According to r²SCAN+U shifted to the HSE06 gap, rhombohedral RbCeZn2Br8 [No. 148] has an ordinary refractive index at 589 nm of 1.76 and a c-axis refractive index at 589 nm of 1.78.